DFT results

When the recoil ejection of AlF from the surface of OH-terminated a-Al2O3, reconstructed, with 3.6 F/nm² substituted for OH (collective outward surface-normal recoil of 28.56 eV on AlF with its co-shared ligands, 4 Al-O and 1 F-Al substrate bonds, Al 2.39 Å below the highest atom, 1.11 nm² cell, 0 K, one trajectory) is calculated with r2SCAN molecular dynamics (remark: a learned potential made the glass), the force pulling the AlF back (at 42.89 fs) is 4.92 eV/Å, the force pulling the AlF back (at 51.81 fs) is 3.09 eV/Å, the force pulling the AlF back (at 63.55 fs) is 0.99 eV/Å, the force pulling the AlF back (at 74.8 fs) is 0.32 eV/Å and the force pulling the AlF back (at 87.94 fs) is 0.15 eV/Å.